Calculated properties

With DD-PBE0 on HSE06 geometries, we obtain for a complex of carbon substituting for boron and carbon substituting for boron in cubic BN (charge -1, spin 1/2, about C1 symmetry, nucleus: B with 4 N at 1.53 to 1.56 Å, 2.5 Å from the atom with the most spin) (remark: this charge is never the stable one; the sign means little, as η is near 1) a boron-11 quadrupole coupling constant (QCC) of 0.36 MHz.